GeSi3O8 in C2/m was studied in SevenNet-0 (machine-learned potential), where its min. optical phonon freq. at Γ (imag. as negative) equals 227.4 cm-1.